First-principles data

A complex of a N-for-O substitution and a N-for-O substitution (NO–NO) in C-type yttrium oxide (charge +2, spin 1, about C2 symmetry, nucleus: O with 4 Y at 2.28 to 2.32 Å, 2.92 Å from the atom with the most spin, mean of 2 alike) was studied in HSE, where its isotropic ¹⁷O hyperfine coupling a equals -2.16 MHz, its axial ¹⁷O hyperfine coupling b (A∥ = a + 2b) equals -1.39 MHz, its quadrupole coupling eQVzz/h of ¹⁷O equals -0.88 MHz, its field-gradient asymmetry η equals 0.68, its net spin on the atom (in its Voronoi cell) equals 0.015 electrons and its net s spin on the atom (in its PAW sphere) equals 0.001 electrons.
A complex of an Y-for-Zr substitution and a Ta-for-Zr substitution (YZr–TaZr) in monoclinic zirconia (charge -1, spin 1/2, about C1 symmetry, nucleus: O with 3 Zr at 2.12 to 2.30 Å and 1 Ta at 2.19 Å, 2.19 Å from the atom with the most spin) was studied in DD-PBE0 on HSE06 geometries, where its isotropic ¹⁷O hyperfine coupling a equals 0.48 MHz, its axial ¹⁷O hyperfine coupling b (A∥ = a + 2b) equals -3.64 MHz, its quadrupole coupling eQVzz/h of ¹⁷O equals -1.16 MHz and its net spin on the atom (in its Voronoi cell) equals 0.038 electrons.
Within DD-PBE0 on HSE06 geometries, Tc on Zn's site in wurtzite ZnO (P63mc) (charge +2, spin 1/2, about Cs symmetry, nucleus: O with 3 Zn at 2.02 Å and 1 Tc at 2.09 Å, 2.09 Å from the atom with the most spin) (remark: the ground state is unsure; rough, as it's sensitive to the k-mesh) is found to have an isotropic ¹⁷O hyperfine coupling a of -0.39 MHz and an axial ¹⁷O hyperfine coupling b (A∥ = a + 2b) of -5.70 MHz.
Within DD-PBE0 on HSE06 geometries, F on O's site next to a vacancy of O in ZrSiO4 (I41/amd) (charge 0, spin 1/2, about Cs symmetry, nucleus: O with 1 Si at 1.63 Å and 2 Zr at 2.14 to 2.29 Å, 5.11 Å from the atom with the most spin) (remark: this charge is never the stable one) is found to have an isotropic ¹⁷O hyperfine coupling a of -8.98 MHz, an axial ¹⁷O hyperfine coupling b (A∥ = a + 2b) of -1.04 MHz, a quadrupole coupling eQVzz/h of ¹⁷O of -2.88 MHz and a net spin on the atom (in its Voronoi cell) of 0.007 electrons.
Within PBEsol on HSE06 geometries, a complex of a Si-for-Hf substitution and a Sc-for-Hf substitution (SiHf–ScHf) in ferroelectric orthorhombic hafnium oxide (charge -2, spin 1/2, about C1 symmetry, nucleus: O with 1 Si at 1.68 Å and 2 Hf at 2.17 to 2.22 Å, 1.68 Å from the atom with the most spin) (remark: the electron may be partly the host's own) is found to have an isotropic ¹⁷O hyperfine coupling a of -65.9 MHz, an axial ¹⁷O hyperfine coupling b (A∥ = a + 2b) of -10.0 MHz and a net spin on the atom (in its Voronoi cell) of 0.066 electrons.
Within DD-PBE0 on HSE06 geometries, a Ru-for-Al substitution (RuAl) in α-alumina (charge 0, spin 1/2, about C3 symmetry, nucleus: O with 4 Al at 1.84 to 1.98 Å, 3.84 Å from the atom with the most spin, mean of 3 alike) is found to have an isotropic ¹⁷O hyperfine coupling a of -1.19 MHz, an axial ¹⁷O hyperfine coupling b (A∥ = a + 2b) of -0.39 MHz, a quadrupole coupling eQVzz/h of ¹⁷O of 2.29 MHz and a net spin on the atom (in its Voronoi cell) of 0.001 electrons.
Within HSE, a complex of a Ge-for-Si substitution and a Ga-for-Si substitution (GeSi–GaSi) in quartz (silica) (P3_221) (charge +1, spin 1, about C1 symmetry, nucleus: O with 2 Si at 1.59 to 1.64 Å, 4.88 Å from the atom with the most spin) is found to have an isotropic ¹⁷O hyperfine coupling a of -1.61 MHz, an axial ¹⁷O hyperfine coupling b (A∥ = a + 2b) of -6.48 MHz, a quadrupole coupling eQVzz/h of ¹⁷O of -4.96 MHz, a field-gradient asymmetry η of 0.45, a net spin on the atom (in its Voronoi cell) of 0.070 electrons and a net s spin on the atom (in its PAW sphere) of 0.001 electrons.
Within PBEsol on HSE06 geometries, a Ti-for-Hf substitution (TiHf) in hafnon (hafnium silicate) (charge +1, spin 1/2, about C1 symmetry, nucleus: O with 1 Si at 1.61 Å and 2 Hf at 2.11 to 2.26 Å, 2.62 Å from the atom with the most spin) is found to have an isotropic ¹⁷O hyperfine coupling a of -1.34 MHz, an axial ¹⁷O hyperfine coupling b (A∥ = a + 2b) of -8.75 MHz, a quadrupole coupling eQVzz/h of ¹⁷O of -1.97 MHz and a net spin on the atom (in its Voronoi cell) of 0.054 electrons.